1. V3WCr (space group No. 12), (110) slab, 8.7-Å-thick slab: GGA-PBEsol surface energy σ 3.30 J/m²
2. MgNb2Ir2 (space group P4/mbm), (100) surface, 11.5 Å film: HSEsol (remark: doubtful: it includes the strain energy of another functional's geometry) surface energy σ 2.88 J/m²
3. PdNi3 (space group C2/m), (010) surface, 5.2 Å film: LDA (remark: doubtful: it includes the strain energy of another functional's geometry) surface energy σ 2.90 J/m²
4. Ti5AlSb2 (space group No. 140), (101) slab, 9.2-Å-thick slab: HISS (remark: doubtful: it includes the strain energy of another functional's geometry) surface energy σ 1.72 J/m²
5. GdCd3 (space group No. 194), (10-10) slab, 11.4-Å-thick slab: HSEsol (remark: doubtful: it includes the strain energy of another functional's geometry) surface energy σ 1.08 J/m²
6. CaCu2P2 (space group No. 129), (100) slab, 6.0-Å-thick slab: GGA-PBEsol surface energy σ 0.98 J/m²
7. Ta2NbP (space group Cmcm), (010) surface, 4.8 Å film: mBEEF (remark: doubtful: it includes the strain energy of another functional's geometry) surface energy σ 2.57 J/m²
8. La2PtPd (space group R-3m), (11-20) surface, 8.4 Å film: r²SCAN surface energy σ 1.03 J/m²